DFT results

formula, case, theory, remark, Co 2p3/2 core-level binding energy relative to EF (calibrated against one experimental peak) [eV]
clean Si-Co-Si trilayer-terminated CoSi2(111), "surface Co atom (bonded to 7 Si, and to Hf of the adsorbate; 0.5 Å below the adsorbate-free surface's top heavy atom) beside intact adsorbed HfCl4, areal coverage of 0.91 per square nanometer", RPBE ΔSCF on r2SCAN+rVV10 geometries, "its lab check passed, but had no case like this; its calibration, in a metal, may not carry over; at best metastable, as a reacted form is lower", 778.75